Calculations on In₂Mg₃O₈Sn (Cm, monoclinic) with HSE06 yield a cell length a of 17.32 Å, a b-axis length of 3.405 Å and a length of lattice vector c of 5.877 Å.
Calculations on an Au₃LaSr(1 1 0) slab (Cmcm, orthorhombic) (7.9 Å thin film) with HSE06 yield a density of states N(E) averaged over approximately E_F ± 0.2 eV of 0.460 states/eV per atom.
With PBEsol+DMFT, we obtain for a neutral fluorine vacancy defect (Vac_F) (3-fold site) in CsF₄Mn (P4/n, tetragonal) (cell size N_atoms = 24) a largest paramagnetic-state d-shell local moment at long times of 4.898 μ_B and a largest instantaneous d-electron local moment of 4.908 μ_B.
With HSE06, we obtain for the (100) surface of Li2BaAs2 (I4/mmm) (11.2 Å film) an electron affinity χ of 2.11 eV.
Calculations on an AgCaLaY(1 1 0) slab (P4mm, tetragonal) (10.2 Å thin film) with GAM (remark: doubtful: it includes the strain energy of another functional's geometry) yield a surface formation energy of 0.84 J/m2.
With r²SCAN, we obtain for a Cu₂SiTe₃(1 0 0) slab (Imm2, orthorhombic) (6.3 Å thin film) a surface formation energy of 0.31 J/m2.
With HSE06+D3, we obtain for a two-dimensional crystal of S₄ScTa (P2/m, monoclinic) (1 layer thick) an average nearest-neighbor distance ⟨d_NN⟩ of 2.452 Å, a separation of the outermost nuclei along the surface normal of 2.863 Å, a cell length a of 3.537 Å and a b-axis length of 6.205 Å.
Calculations on a CoNi₄(1 1 0) slab (I4/m, tetragonal) (11.6 Å thin film) with MEAM (force field) yield a surface formation energy of 2.13 J/m2.